Computed values

| formula | space group | system | theory | remark | surface formation energy [J/m2] |
|---|---|---|---|---|---|
| MnRhCoGa | F-43m, No. 216 | (110) surface plane, 4.1 Å slab | MACE-MPA-0 (machine-learned potential) | - | 1.71 |
| Li2Ba2PSb | P-6m2 | (11-20) surface, 4.7 Å film | PBEsol | - | 0.55 |
| SrIrCoB2 | I-4m2, No. 119 | (100) surface plane, 5.6 Å slab | HSE12s | doubtful: it includes the strain energy of another functional's geometry | 2.17 |
| LaIrRhSnP | P4/nmm, No. 129 | (100) surface plane, 8.2 Å slab | HSE12 | doubtful: it includes the strain energy of another functional's geometry | 1.13 |
| TaFePt2 | I4/mmm | (100) surface, 7.7 Å film | PBEsol | - | 2.92 |
| CoNi3 | P-6m2, No. 187 | (11-20) surface plane, 4.9 Å slab | PBEsol | - | 2.82 |
| CaGa2Al | Pnma, No. 62 | (001) surface plane, 16.7 Å slab | SevenNet-0 (machine-learned potential) | - | 0.57 |
| NbW2 | Cmmm | (100) surface, 9.6 Å film | HSE06 | doubtful: it includes the strain energy of another functional's geometry | 3.95 |
| V11Fe | Immm, No. 71 | (001) surface plane, 18.6 Å slab | BEEF-vdW | doubtful: it includes the strain energy of another functional's geometry | 2.69 |
| YNi6Ge6 | P6/mmm, No. 191 | (10-11) surface plane, 3.8 Å slab | r2SCAN | - | 1.33 |
| Mg6Rh2Pd | P-3m1, No. 164 | (0001) surface plane, 16.9 Å slab | HSE06 | doubtful: it includes the strain energy of another functional's geometry | 1.07 |
| Hf2TaAu | P4/mmm, No. 123 | (110) surface plane, 7.1 Å slab | PBEsol | - | 2.10 |